First-principles data

[PBE] BaPtGe (P213): formation energy = -0.89 eV per atom
[r²SCAN] Ga2Te5 (I4/m): formation energy = -0.30 eV per atom
[SevenNet-l3i5 (machine-learned potential)] GeS3SeSn (#1): formation energy = -0.31 eV per atom
[LDA] ZrTiSi4 (C2/m): formation energy = -0.69 eV per atom